RhZn2 (Cmcm) | r²SCAN | E_form: -0.43 eV atom⁻¹
NiCu₂Zn (C2/m) | r²SCAN | E_form: -0.08 eV atom⁻¹
CeEu₂Si₄ (Immm) | r²SCAN | E_form: -0.69 eV atom⁻¹
bixbyite Ni₂O₃ | r2SCAN+U | E_form: -0.92 eV atom⁻¹ [observed: Ni2O3 (phase not stated): formation enthalpy -489.5 kJ/mol]